Simulation summary

We ran DFT-r2SCAN on Nb2GaC MAX phase (P6_3/mmc, no. 194) and found that its modulus of rigidity (G) is 112 GPa and its modulus of elasticity is 280 GPa.
When Sc2TiO5 (Cmcm) (temperature: 300, mass of: Sc, mass: 175.0) is calculated with Boltzmann equation in r²SCAN, with Sc's mass set to 175, the orientation-averaged phonon thermal conductivity at 300 K from the Boltzmann transport equation using r²SCAN and a modified mass for one element is 8.06 W m⁻¹ K⁻¹, the phonon thermal conductivity κph in the highest-κ direction at 300 K, from the Boltzmann equation with r2SCAN and a modified mass for one element is 9.02 W m⁻¹ K⁻¹, the smallest principal component of the lattice thermal conductivity tensor at 300 K from the Boltzmann transport equation with r²SCAN and a modified mass for one element is 6.31 W m⁻¹ K⁻¹, the κL,max/κL,min at 300 K (r²SCAN, BTE, mass of one element modified) is 1.43, the direction-averaged κL at 300 K without isotope scattering (r2SCAN phonon BTE, modified atomic mass for one element) is 8.07 W m⁻¹ K⁻¹ and the average frequency-normalised phonon broadening at 300 K from Boltzmann transport in r2SCAN with a modified mass for one element is 2.69 %.